Computed values

[r²SCAN] NiZnAs(210) slab (F-43m), non-spin-polarized: surface energy = 1.02 J/m2
[r²SCAN] Sc2Rh3Al9(10-1) slab (C2/c): surface energy = 1.83 J/m2
[r²SCAN] Co3Ni2BeGe3(0001) slab (P63/mcm) (remark: perhaps lowered by a distortion): surface energy = 1.34 J/m2
[r²SCAN] BiInO3(110) slab (Pna21): surface energy = 0.85 J/m2
[r²SCAN] Cr2B (I4/mcm), (112) surface, no spin: surface energy = 3.79 J/m2
[r²SCAN+rVV10] Zn3SbTe2(13-3) slab (Cc): surface energy = 0.44 J/m2
[r²SCAN] Ca2DyTaO6(112) slab (P21/c): surface energy = 1.29 J/m2
[r²SCAN+rVV10] Cu2MgI4(110) slab (I-42m): surface energy = 0.28 J/m2
[r²SCAN] SnTaS4(0001) slab (P3m1): surface energy = 0.03 J/m2
[r²SCAN+rVV10] Cu3Ga3Te4Se2(310) slab (C2): surface energy = 0.55 J/m2
[r²SCAN] Sc2NiGa(331) slab (Fm-3m): surface energy = 1.44 J/m2
[GGA-PBEsol] Ti2Ir2PtZn(100) slab (C2/m): surface energy = 2.38 J/m2
[r²SCAN] YThSi2 (C2/c), (001) surface: surface energy = 1.12 J/m2
[r²SCAN] Hg5Ga2Se8(101) slab (P-4): surface energy = 0.33 J/m2
[r²SCAN] Zr3AsS4 (R-3m), (0001) surface: surface energy = 0.04 J/m2
[r²SCAN] Mg4Si7O18(001) slab (Cccm): surface energy = 1.33 J/m2
[r²SCAN+rVV10] Cd2Al4Cr3Te12(0001) slab (P-3m1): surface energy = 0.34 J/m2
[r²SCAN+rVV10] half-Heusler VFeSb(111) slab: surface energy = 1.87 J/m2
[r²SCAN] CsBiO(SO4) (P-1), (120) surface: surface energy = 0.20 J/m2
[r²SCAN] Ti7Ta2O7N2 (Amm2), (011) surface: surface energy = 2.37 J/m2
[r²SCAN+rVV10] KLiAgSbS4(101) slab (P-421m): surface energy = 0.37 J/m2
[r²SCAN] MnRuTe(111) slab (F-43m): surface energy = 1.05 J/m2
[r²SCAN] Re7MnB16(20-21) slab (P-6m2), non-spin-polarized: surface energy = 3.86 J/m2
[r²SCAN] TbP (Fm-3m), (100) surface: surface energy = 0.83 J/m2